At the DFT-r2SCAN level, RhZn2Ga (space group P4/mmm) shows an intrinsic resistivity at 300 K of 22.0 uOhm cm. At the DFT-r2SCAN level, ScGe (space group Pnma) shows an intrinsic resistivity at 300 K of 21.6 uOhm cm.